DFT results

DFT-r2SCAN predicts that GdPd₂Si₂ (I4/mmm) has a nearest neighbours (Si–Si) of 2.34 Å, a nearest neighbours (Pd–Si) of 2.46 Å and a nearest neighbours (Gd–Si) of 3.17 Å.
DFT-r2SCAN gives L12 UTl₃ a largest spin moment within a sphere of 2.75 μB. Experimentally, UTl3 (Pm-3m) has an ordered moment of 1.6 μB (AuCu3 type, for U, neutron diffraction or Mössbauer).